{"formula": "bare Cu(111) versus amorphous TiO2 with 4.1 OH per nm²", "case": "initial uptake of tetraisopropoxohafnium with no inhibitor, precursor at 10 Pa", "xc": "transition-state theory on optB88-vdW//r2SCAN+rVV10 (no better than guessing on published processes)", "remark": "r2SCAN+rVV10 missed its lab check on sticking probabilities; first steps on ideal surfaces, not a film's selectivity; one patch of a glass that a learned potential made; this approach missed its lab check on selectivity; uptake on Cu(111) may be too high; uptake on TiO2 may be too high", "lg of the substrate-to-substrate uptake rate ratio, Cu(111) divided by TiO2, T = 250 °C": -0.1, "lg of the substrate-to-substrate uptake rate ratio, Cu(111) divided by TiO2, T = 350 °C": -0.8}